Calculations on cubic CdZn3S4 in P-43m, cubic (bands: hse06, direction: fastest, kelvin: 300, field: 100, length: 50, height: 0.54) with ensemble Monte Carlo (on r2SCAN's valleys corrected by HSE06, with an input set by hand) (remark: with an input chosen by hand) yield an electron ⟨v⟩ over the first 50 nm travelled at F = 100 kV/cm of 2.16 10⁷ cm/s and a MC-simulated electron mobility μn along the applied field of 490 cm² V⁻¹ s⁻¹. With ensemble Monte Carlo (on r2SCAN's valleys corrected by HSE06), we obtain for monoclinic Ag2ZnSiTeSe3 in Cm, monoclinic an electron ⟨v⟩ over the first 50 nm travelled at F = 100 kV/cm of 3.41 10⁷ cm/s and an electron drift velocity at 100 kV/cm of 0.82 10⁷ cm/s. With ensemble Monte Carlo (on r2SCAN's valleys corrected by HSE06), we obtain for orthorhombic KLi2As in Pmmn, orthorhombic an electron ⟨v⟩ over the first 50 nm travelled at F = 100 kV/cm of 1.39 10⁷ cm/s and an electron drift velocity at 100 kV/cm of 1.22 10⁷ cm/s. With ensemble Monte Carlo (on r2SCAN's valleys corrected by HSE06), we obtain for Ag2MgSiS4 in I-42m an electron ⟨v⟩ over the first 50 nm travelled at F = 100 kV/cm of 1.79 10⁷ cm/s and an electron drift velocity at 100 kV/cm of 1.76 10⁷ cm/s. Calculations on rhombohedral ZnAlAsS in R3m, rhombohedral (bands: hse06, direction: fastest, kelvin: 300, field: 100, length: 50) with ensemble Monte Carlo (on r2SCAN's valleys corrected by HSE06) yield an electron ⟨v⟩ over the first 50 nm travelled at F = 100 kV/cm of 2.35 10⁷ cm/s and a MC-simulated electron mobility μn along the applied field of 680 cm² V⁻¹ s⁻¹. With ensemble Monte Carlo (on r2SCAN's valleys corrected by HSE06, with an input set by hand), we obtain for NaAlS2 in I-42d (bands: hse06, direction: fastest, kelvin: 300, field: 100, length: 50, screening: 0.04) (remark: with an input chosen by hand) an electron ⟨v⟩ over the first 50 nm travelled at F = 100 kV/cm of 1.62 10⁷ cm/s and a MC-simulated electron mobility μn along the applied field of 360 cm² V⁻¹ s⁻¹. Calculations on AgGaTe2 in I-42d with ensemble Monte Carlo (on r2SCAN's valleys corrected by HSE06) yield an electron ⟨v⟩ over the first 50 nm travelled at F = 100 kV/cm of 4.36 10⁷ cm/s and an electron drift velocity at 100 kV/cm of 0.36 10⁷ cm/s. With ensemble Monte Carlo (on r2SCAN's valleys corrected by HSE06), we obtain for tetragonal MgZnSe2 in P-4m2, tetragonal an electron ⟨v⟩ over the first 50 nm travelled at F = 100 kV/cm of 2.46 10⁷ cm/s and an electron drift velocity at 100 kV/cm of 1.37 10⁷ cm/s. With ensemble Monte Carlo (on r2SCAN's valleys corrected by HSE06), we obtain for tetragonal CdZnTe2 in I-42d, tetragonal an electron ⟨v⟩ over the first 50 nm travelled at F = 100 kV/cm of 4.12 10⁷ cm/s and an electron drift velocity at 100 kV/cm of 0.53 10⁷ cm/s. Calculations on monoclinic Cu2MgSiSe3S in Cm, monoclinic (bands: hse06, direction: fastest, kelvin: 300, field: 100, length: 50, height: 1.2) with ensemble Monte Carlo (on r2SCAN's valleys corrected by HSE06, with an input set by hand) (remark: with an input chosen by hand) yield an electron ⟨v⟩ over the first 50 nm travelled at F = 100 kV/cm of 2.44 10⁷ cm/s and a MC-simulated electron mobility μn along the applied field of 790 cm² V⁻¹ s⁻¹. Calculations on monoclinic Ag2Al2Te3Se in C2, monoclinic with ensemble Monte Carlo (on r2SCAN's valleys corrected by HSE06) yield an electron ⟨v⟩ over the first 50 nm travelled at F = 100 kV/cm of 3.26 10⁷ cm/s and an electron drift velocity at 100 kV/cm of 0.74 10⁷ cm/s. Calculations on tetragonal Ag2CdSiS4 in I-42m, tetragonal with ensemble Monte Carlo (on r2SCAN's valleys corrected by HSE06) yield an electron ⟨v⟩ over the first 50 nm travelled at F = 100 kV/cm of 2.08 10⁷ cm/s and an electron drift velocity at 100 kV/cm of 1.55 10⁷ cm/s.